Calculated properties

- La3Ir2Sn4 [C2/m]: DFT-r2SCAN tin 5s occupation number per atom 1.4, barycentre of the filled part of the Sn 5s band referenced to the Fermi energy -7.58 eV, tin 5p occupation number per atom 2.7, barycentre of the filled part of the Sn 5p band referenced to the Fermi energy -2.61 eV
- Y3Rh4B4C3 [I4/mmm]: DFT-r2SCAN carbon 2p occupation number per atom 3.3, barycentre of the filled part of the C 2p band referenced to the Fermi energy -2.87 eV
- TiCu3Ga [Cmcm]: DFT-r2SCAN titanium 3d occupation number per atom 3.1, barycentre of the filled part of the Ti 3d band referenced to the Fermi energy -2.11 eV, copper 3d occupation number per atom 9.7, barycentre of the filled part of the Cu 3d band referenced to the Fermi energy -3.54 eV, gallium 4s occupation number per atom 1.3, barycentre of the filled part of the Ga 4s band referenced to the Fermi energy -7.44 eV
- BiV5O10 [P1]: r2SCAN+U oxygen 2p occupation number per atom 4.9, band center ε_2p − E_VBM of occupied O states -4.68 eV
- C15H14ClCuN3O6 [P-1]: r2SCAN+rVV10 nitrogen 2p occupation number per atom 2.8, band center ε_2p − E_VBM of occupied N states -6.65 eV, hydrogen 1s occupation number per atom 0.6, band center ε_1s − E_VBM of occupied H states -5.83 eV, copper 3d occupation number per atom 9.2, band center ε_3d − E_VBM of occupied Cu states -2.42 eV
- C2H8Br3CdN [P21/c]: r2SCAN+rVV10 carbon 2p occupation number per atom 3.1, band center ε_2p − E_VBM of occupied C states -4.78 eV, bromine 4p occupation number per atom 5.7, band center ε_4p − E_VBM of occupied Br states -1.04 eV
- MoFeNi [C2/m]: DFT-r2SCAN molybdenum 4d occupation number per atom 5.4, barycentre of the filled part of the Mo 4d band referenced to the Fermi energy -2.99 eV, iron 3d occupation number per atom 6.7, barycentre of the filled part of the Fe 3d band referenced to the Fermi energy -2.81 eV, nickel 3d occupation number per atom 8.8, barycentre of the filled part of the Ni 3d band referenced to the Fermi energy -2.26 eV
- V2Ru3Ir3 [Pm]: DFT-r2SCAN vanadium 3d occupation number per atom 3.8, barycentre of the filled part of the V 3d band referenced to the Fermi energy -2.04 eV, ruthenium 4d occupation number per atom 7.2, barycentre of the filled part of the Ru 4d band referenced to the Fermi energy -2.95 eV, iridium 5d occupation number per atom 7.8, barycentre of the filled part of the Ir 5d band referenced to the Fermi energy -3.57 eV
- C26H22N6 [P-1]: r2SCAN+rVV10 carbon 2p occupation number per atom 2.8, band center ε_2p − E_VBM of occupied C states -5.01 eV, hydrogen 1s occupation number per atom 0.7, band center ε_1s − E_VBM of occupied H states -5.59 eV, nitrogen 2p occupation number per atom 3.3, band center ε_2p − E_VBM of occupied N states -4.39 eV
- BaCaZn2Ga2 [P-3m1]: DFT-r2SCAN gallium 4p occupation number per atom 3.4, barycentre of the filled part of the Ga 4p band referenced to the Fermi energy -1.70 eV
- C10H10Cu2O12 [P21/c]: r2SCAN+rVV10 copper 3d occupation number per atom 9.2, band center ε_3d − E_VBM of occupied Cu states -1.80 eV, hydrogen 1s occupation number per atom 0.4, band center ε_1s − E_VBM of occupied H states -7.37 eV, carbon 2p occupation number per atom 2.3, band center ε_2p − E_VBM of occupied C states -5.27 eV
- LaYAl2 [Fm-3m]: DFT-r2SCAN lanthanum 5d occupation number per atom 2.5, barycentre of the filled part of the La 5d band referenced to the Fermi energy -2.19 eV, lanthanum 4f occupation number per atom 0.2, barycentre of the filled part of the La 4f band referenced to the Fermi energy -1.10 eV, yttrium 4d occupation number per atom 2.0, barycentre of the filled part of the Y 4d band referenced to the Fermi energy -1.92 eV
- LaCu2AlSn [P4/nmm]: DFT-r2SCAN lanthanum 5d occupation number per atom 2.3, barycentre of the filled part of the La 5d band referenced to the Fermi energy -2.14 eV, lanthanum 4f occupation number per atom 0.1, barycentre of the filled part of the La 4f band referenced to the Fermi energy -1.68 eV, copper 3d occupation number per atom 9.7, barycentre of the filled part of the Cu 3d band referenced to the Fermi energy -3.29 eV
- Cs4OsH6 [Im-3m]: r2SCAN+rVV10 cesium 5p occupation number per atom 6.0, barycentre of the filled part of the Cs 5p band referenced to the Fermi energy -10.32 eV, osmium 5d occupation number per atom 7.3, barycentre of the filled part of the Os 5d band referenced to the Fermi energy -1.55 eV, hydrogen 1s occupation number per atom 1.4, barycentre of the filled part of the H 1s band referenced to the Fermi energy -3.49 eV
- Y2RhSi3 [P6/mmm]: DFT-r2SCAN yttrium 4d occupation number per atom 2.1, barycentre of the filled part of the Y 4d band referenced to the Fermi energy -2.68 eV, rhodium 4d occupation number per atom 8.5, barycentre of the filled part of the Rh 4d band referenced to the Fermi energy -2.75 eV, silicon 3p occupation number per atom 3.0, barycentre of the filled part of the Si 3p band referenced to the Fermi energy -3.49 eV
- FrAg2AuS2 [C2/m]: r2SCAN+rVV10 silver 4d occupation number per atom 9.8, band center ε_4d − E_VBM of occupied Ag states -3.89 eV, gold 5d occupation number per atom 9.6, band center ε_5d − E_VBM of occupied Au states -3.56 eV, sulfur 3p occupation number per atom 4.8, band center ε_3p − E_VBM of occupied S states -2.88 eV